First-principles data

Calculations on the gas-phase reaction CH3CCH → CH2CCH + H with a collision-limit estimate on PBE0-D3(BJ) with Lindemann falloff (remark: not checked against measurements) yield an upper bound on the rate constant as log10(k/s⁻¹), 300 °C, 100 Pa N2 of -16.6.
Calculations on the breaking of the Si-O bond by H2O attack on Si(OSiH3)2(CH3)-OSiH3 (a molecular model of low-k organosilicate) in aqueous media (3 further explicit waters, in pure water, associative path) with r2SCAN-D4/SMD//B3LYP-D4 (remark: this method missed its lab check; in ωB97M-V/SMD it lies below a neighboring minimum, so is no barrier from that side) yield a ΔG of TS2 vs. separated reactants (H transfer, 25 °C) of 93.0 kJ/mol.
With PBE0-D3(BJ), we obtain for the gas-phase reaction NiCl2 → NiCl + Cl a ΔH_r(T = 298 K) of 375.1 kJ/mol and a reaction entropy ΔS at T = 298 K and p = 1 bar of 123 J/(mol K).
With RPBE//rev-vdW-DF2, we obtain for the reaction NH3* + O* → NH2* + OH* on Ni/Si-terminated NiSi(010) (axes b < a < c) (remark: not checked against measurements) a reaction energy with each species adsorbed separately of 0.16 eV.
Calculations on the band of the symmetric N-H stretch of weakly hydrogen-bonded NH2 bonded to Si (2 modes per cell) at the reacting site after the step N-H* + Hf(MeCp)2Me(OMe) → N-Hf(MeCp)2(OMe)* + CH4 on β-Si3N4(0001) (NH2: 6.0 nm⁻², NH: 6.0 nm⁻²) (1.5 nm² cell) with PBEsol (remark: such values missed their lab check in r2SCAN+rVV10; the product may have lower forms) yield an intensity-weighted average harmonic wavenumber of 3374 cm⁻¹.
With r2SCAN, we obtain for the coincidence interface of Al3Sc(111) with two sheets of graphene (matched at 3:16 surface cells, rotated by 30°, graphene strained by 1.8% and 1.8%) (remark: this method missed its lab check; an idealized interface) a work of adhesion of the interface of 0.07 J m⁻².
With r2SCAN-D4//ωB97X-D3(BJ), we obtain for the gas-phase dissociation ZnCl(hmds) → ZnCl + hmds (hmds: bis(trimethylsilyl)amido) (remark: not checked against measurements) a 0 K bond dissociation energy of 3.75 eV.
With transition-state theory on HSE06-D3(BJ)//r2SCAN+rVV10 (no better than guessing on published processes), we obtain for the initial uptake of tricarbonyl(2,3-dimethylbutadiene)ruthenium with no inhibitor on amorphous WO3 with 4.1 OH per nm² (a model of tungsten's native oxide) versus methylated amorphous SiO2 (a model of SiOCH), with 2.8 Si-CH3 and 1.4 OH per nm² (precursor at 10 Pa) (remark: r2SCAN+rVV10 missed its lab check on sticking probabilities; first steps on ideal surfaces, not a film's selectivity; one patch of a glass that a learned potential made; the limits are for a further step that takes 1 s or no time; the slab may have a lower form; this approach missed its lab check on selectivity; uptake on SiOCH may be too low; uptake on oxidised W may be too low) a lower end of the estimated range of log10 of the oxidised W versus SiOCH uptake-rate ratio at 150 °C of 2.5, a lower end of the estimated range of log10 of the oxidised W versus SiOCH uptake-rate ratio at 250 °C of -0.5, a lower end of the estimated range of log10 of the oxidised W versus SiOCH uptake-rate ratio at 350 °C of -1.2, a log10(r_ox-W/r_SiOCH) upper bound (150 °C) of 9.6, a log10(r_ox-W/r_SiOCH) upper bound (250 °C) of 10.0 and a log10(r_ox-W/r_SiOCH) upper bound (350 °C) of 9.6.